Crystal  Space group  Case  Theory  Remark  Defect formation energy [eV]
orthorhombic Sc2IrPtIn4 intermetallic  Amm2, orthorhombic  neutral Ir antisite on the In site (12-fold site), relative to the pure elements, supercell of 24 atoms  vdW-DF-cx  doubtful: it includes the strain energy of another functional's geometry  0.7
Hf2WTiC4  R3m  neutral Ti-on-W antisite, 32-atom cell, from the pure elements  DFT-LDA  doubtful: it includes the strain energy of another functional's geometry  -2.1
TiHf5C5N  P2/m  neutral H interstitial, 24-atom cell, from the pure elements  GGA-PBEsol  -  1.0
triclinic AlIn4P2Sb3  P1, triclinic  neutral P vacancy (next to 4 In), relative to the pure elements, supercell of 30 atoms  GGA-PBEsol  -  1.8
cubic BC3Hf4  Pm-3m, cubic  neutral Hf vacancy (next to 2 B and 4 C), relative to the pure elements, supercell of 32 atoms  r2SCAN+rVV10  doubtful: it includes the strain energy of another functional's geometry  9.2
monoclinic palladium zirconium molybdenum selenide PdZrMoSe6  Cm, monoclinic  neutral Se vacancy (site 5 of 6), relative to the pure elements, supercell of 27 atoms  HSE  doubtful: it includes the strain energy of another functional's geometry  1.8
monoclinic Se4Te3  C2/m, monoclinic  neutral Se vacancy (3-fold site), 35-site supercell, μ_Te at the Te-rich limit  PET-OMat-S+D3(BJ) (machine-learned potential)  doubtful: the cells may differ in a second way, such as a distortion that only some of them made, so their differences needn't come from the stated change  0.8
orthorhombic hafnium titanium carbide Hf3TiC4  Pmmm, orthorhombic  neutral Hf vacancy (site 2 of 2), relative to the pure elements, supercell of 32 atoms  PET-OMat-S (machine-learned potential)  -  9.0
NaBaScSi2O7  P21/m  neutral O vacancy (site 4 of 5), 24-atom cell, from the pure elements  WC  doubtful: it includes the strain energy of another functional's geometry  5.8
monoclinic AsH2MnO5  C2/c, monoclinic  neutral interstitial Li, relative to the pure elements, supercell of 36 atoms  HSE  not the ground state; doubtful: it includes the strain energy of another functional's geometry  -2.1
monoclinic AgLaSeTe  P21/c, monoclinic  neutral Se antisite on the Te site, relative to the pure elements, supercell of 32 atoms  GGA-PBEsol  -  -0.3
monoclinic AsNb4P7Ta4  Cm, monoclinic  neutral Ta antisite on the Nb site (site 3 of 4), relative to the pure elements, supercell of 32 atoms  MS-PBEl  doubtful: it includes the strain energy of another functional's geometry  0.2
orthorhombic GaIn3Se3Te  Pmn21, orthorhombic  neutral interstitial Ga, relative to the pure elements, supercell of 32 atoms  r2SCAN+D3(BJ)-ATM  doubtful: it includes the strain energy of another functional's geometry  1.4
rhombohedral thallous oxide  R-3m, rhombohedral  neutral Tl vacancy (site 1 of 2), 24-site supercell, μ_O at the O-rich limit  r2SCAN+rVV10  -  0.7
orthorhombic scandium indium gallium nitride Sc2In2GaN5  Immm, orthorhombic  neutral interstitial F, relative to the pure elements, supercell of 30 atoms  r2SCAN+SOC  doubtful: it includes the strain energy of another functional's geometry  -0.8
monoclinic NbS2Se2W  Cm, monoclinic  neutral S vacancy (site 4 of 4), relative to the pure elements, supercell of 24 atoms  PET-MAD-S 1.6 (machine-learned potential)  doubtful: it includes the strain energy of another functional's geometry  3.8
ScCu2O4  I41/a  neutral Sc vacancy, 28-atom cell, from the pure elements  MACE-MPA-0 (machine-learned potential)  -  10.4
tetragonal Y2TiPt3Al4 intermetallic  P-4m2, tetragonal  neutral Al antisite on the Pt site (8-fold site), relative to the pure elements, supercell of 30 atoms  r2SCAN+SOC  doubtful: it includes the strain energy of another functional's geometry  1.5
cubic NbPdCu4 intermetallic  F-43m, cubic  neutral Nb vacancy, relative to the pure elements, supercell of 24 atoms  HSE  doubtful: it includes the strain energy of another functional's geometry  1.4
monoclinic Ag3Ni3O8Te  C2/m, monoclinic  neutral Ni antisite on the Ag site (site 1 of 2), relative to the pure elements, supercell of 30 atoms  GGA-PBEsol  doubtful  0.3
Sr3Mg2Au4Ga2  P-3m1  neutral Ga-on-Mg antisite, 33-atom cell, from the pure elements  WC  doubtful: it includes the strain energy of another functional's geometry  0.2
tetragonal scandium zirconium gallium nitride Sc2ZrGaN  P4/mmm, tetragonal  neutral interstitial N, relative to the pure elements, supercell of 40 atoms  HSE  doubtful: it includes the strain energy of another functional's geometry  -1.6
trigonal magnesium cadmium zinc oxide Mg3CdZn4O8  P3m1, trigonal  neutral O vacancy (site 6 of 8), relative to the pure elements, supercell of 48 atoms  GGA-PBEsol  -  4.7
tetragonal LaPd4Ag2 intermetallic  I4/mmm, tetragonal  neutral Ag antisite on the Pd site, relative to the pure elements, supercell of 28 atoms  SOGGA  doubtful: it includes the strain energy of another functional's geometry  0.2
tetragonal CaIr2Zn4 intermetallic  I4/mmm, tetragonal  neutral Ca vacancy, relative to the pure elements, supercell of 28 atoms  PET-OMAD-S (machine-learned potential)  -  1.2
Ba3MgTaNbO9  P3m1  neutral Ba vacancy (site 2 of 3), 30-atom cell, from the pure elements  PET-OMat-S (machine-learned potential)  -  8.2
monoclinic thallium tin sulfide Tl2Sn2S3  C2/c, monoclinic  neutral Sn antisite on the Tl site, relative to the pure elements, supercell of 28 atoms  DFT-LDA  doubtful: it includes the strain energy of another functional's geometry  0.7
In7P2Sb5  Cm  neutral P vacancy (site 2 of 2), 42-atom cell, from the pure elements  r²SCAN  -  2.2
trigonal tin germanide SnGe5  P3m1, trigonal  neutral Ge vacancy (site 2 of 10), 48-site supercell, μ_Sn at the Sn-rich limit  mBEEF  doubtful: it includes the strain energy of another functional's geometry  2.8
orthorhombic Pt5Zn6 intermetallic  Immm, orthorhombic  neutral Pt antisite on the Zn site (12-fold site), 33-site supercell, μ_Zn at the Zn-rich limit  r²SCAN  -  2.4
tetragonal magnesium cadmium sulfide MgCd4S5  I-4m2, tetragonal  neutral S vacancy (site 2 of 3), relative to the pure elements, supercell of 30 atoms  HSE  doubtful: it includes the strain energy of another functional's geometry  2.7
MnFe4Co2Ni  I4/mmm  neutral Ni vacancy, 32-atom cell, from the pure elements  PET-OMat-S (machine-learned potential)  -  1.4